DFT results

At the revPBE level, a (100)-oriented slab of HfTiSi2 (about 7 Å thick (on the ordered crystal's own axes), with Nb for the outermost Ti) shows an electron work function of 3.57 eV. At the PBE+D3(BJ) level, a 2D sheet of HfS2 (hafnium disulphide) in P6_3mc (2 layers) shows an electron affinity of 5.17 eV. At the PBEsol level, the (100) face of FeB2 (iron diboride) in Pnma (9.6 Å film) shows a surface energy per unit area of 3.14 J/m^2. According to PBE, WCrS4 in P-6m2 has a theoretical energy gap between occupied and unoccupied states of 0.081 eV. According to LDA, a 2D sheet of alpha-germanium monoselenide in Pnma (1 layer) has a cleaving energy of 0.43 J/m^2. At the PET-MAD-S 1.6 (machine-learned potential) level, Pb substituting for In (site 1 of 2) in In2Ga3As5 in Cm (1 in 6) shows a ΔE_sub of 1.24 eV. According to r²SCAN, the (110) surface of Cs2YAgF6 in Fm-3m (13.3 Å film) has a theoretical E_g of 3.15 eV. According to r²SCAN, a 2D sheet of NbSeTe in P-3m1 (5 layers) has a mean density of states in a window of roughly ±0.2 eV centred on E_F of 0.939 states/eV per atom. According to PBEsol, boron-site sulfur (SB) (site 1 of 2) in YSc3B8 in P6/mmm (1 in 16) has a mean density of states in a window of roughly ±0.4 eV centred on E_F of 0.275 states/eV per atom. At the r2SCAN+rVV10 level, a neutral nitrogen vacancy (VN) in Cu3N (cuprous nitride) in Pm-3m (32-atom cell, N-rich) (remark: doubtful: it includes the strain energy of another functional's geometry) shows an E_form of 1.39 eV. According to PBEsol, a neutral native aluminum interstitial (Al_i) in Ga5AlAs6 in P3m1 (36-atom cell, from the pure elements) (remark: doubtful) has an E_form of 1.62 eV. At the PBE level, TaNbC2(10-10) surface in R-3m (5.5 Å film) shows a mean density of states in a window of roughly ±0.2 eV centred on E_F of 0.366 states/eV per atom. According to PBE, a neutral tungsten vacancy (VW) in C14 W2Ni3Si (36-atom cell) has an average displacement of first-nearest-neighbor atoms away from the defect site of -0.012 Å and a maximum atomic displacement in the host lattice of 0.041 Å. At the rSCAN level, a sheet of WMoTe2S2 (remark: doubtful: it includes the strain energy of another functional's geometry) shows a ΔE_mix vs. isostructural 2D WMoTe4 and 2D WMoS4 of -74.27 meV atom⁻¹. According to PBEsol, 2H-aluminium phosphide(10-10) surface (6.7 Å film) has a VBM depth below vacuum of 5.66 eV. At the PBEsol level, the (11-20) surface of Y2CoAgBi2 in R3m (9.3 Å film) shows a surface energy per unit area of 1.07 J/m^2.